La3Cu2Al4 (C2/m) was studied in r²SCAN, where its Drude plasma energy ħΩ_p equals 2.93 eV, its √⟨v_F²⟩ equals 3.49 ×10⁵ m/s, its product of electrical resistivity ρ and carrier mean free path λ equals 22.2 ×10⁻¹⁶ Ω m², its lowest free-carrier plasma energy equals 2.55 eV, its maximum Drude plasma frequency equals 3.46 eV and its resistivity × MFP along the best axis equals 16.2 ×10⁻¹⁶ Ω m².
Within r²SCAN, AlGaFe14 (#65) is found to have a Drude plasma energy ħΩ_p of 5.10 eV, a √⟨v_F²⟩ of 4.71 ×10⁵ m/s, a product of electrical resistivity ρ and carrier mean free path λ of 11.0 ×10⁻¹⁶ Ω m², a lowest free-carrier plasma energy of 4.82 eV, a maximum Drude plasma frequency of 5.41 eV and a resistivity × MFP along the best axis of 9.19 ×10⁻¹⁶ Ω m².
Ti2Sb (#129) was studied in r²SCAN, where its Drude plasma energy ħΩ_p equals 2.75 eV, its √⟨v_F²⟩ equals 2.75 ×10⁵ m/s, its product of electrical resistivity ρ and carrier mean free path λ equals 19.5 ×10⁻¹⁶ Ω m², its lowest free-carrier plasma energy equals 0.79 eV, its maximum Drude plasma frequency equals 3.32 eV and its resistivity × MFP along the best axis equals 13.5 ×10⁻¹⁶ Ω m².
Within r²SCAN, Ca2Al3Sn (R-3m) is found to have a Drude plasma energy ħΩ_p of 5.00 eV, a √⟨v_F²⟩ of 7.37 ×10⁵ m/s, a product of electrical resistivity ρ and carrier mean free path λ of 15.4 ×10⁻¹⁶ Ω m², a lowest free-carrier plasma energy of 4.99 eV, a maximum Drude plasma frequency of 5.04 eV and a resistivity × MFP along the best axis of 15.0 ×10⁻¹⁶ Ω m².
Within r²SCAN, BaAg3In3 (Pmmn) is found to have a Drude plasma energy ħΩ_p of 4.25 eV, a √⟨v_F²⟩ of 6.88 ×10⁵ m/s, a product of electrical resistivity ρ and carrier mean free path λ of 19.9 ×10⁻¹⁶ Ω m², a lowest free-carrier plasma energy of 3.47 eV, a maximum Drude plasma frequency of 4.99 eV and a resistivity × MFP along the best axis of 14.1 ×10⁻¹⁶ Ω m².
MgAg5 (P-62m) was studied in r²SCAN, where its Drude plasma energy ħΩ_p equals 8.05 eV, its √⟨v_F²⟩ equals 12.5 ×10⁵ m/s, its product of electrical resistivity ρ and carrier mean free path λ equals 9.90 ×10⁻¹⁶ Ω m², its lowest free-carrier plasma energy equals 7.87 eV, its maximum Drude plasma frequency equals 8.38 eV and its resistivity × MFP along the best axis equals 9.47 ×10⁻¹⁶ Ω m².
Within r²SCAN, Sc8GeAs5 (I-4) is found to have a Drude plasma energy ħΩ_p of 1.70 eV, a √⟨v_F²⟩ of 1.84 ×10⁵ m/s, a product of electrical resistivity ρ and carrier mean free path λ of 35.3 ×10⁻¹⁶ Ω m², a lowest free-carrier plasma energy of 1.69 eV, a maximum Drude plasma frequency of 1.73 eV and a resistivity × MFP along the best axis of 34.9 ×10⁻¹⁶ Ω m².
Within r²SCAN, Pd2Rh2Ru (#164) is found to have a Drude plasma energy ħΩ_p of 6.71 eV, a √⟨v_F²⟩ of 4.75 ×10⁵ m/s, a product of electrical resistivity ρ and carrier mean free path λ of 5.64 ×10⁻¹⁶ Ω m², a lowest free-carrier plasma energy of 4.40 eV, a maximum Drude plasma frequency of 7.61 eV and a resistivity × MFP along the best axis of 4.36 ×10⁻¹⁶ Ω m².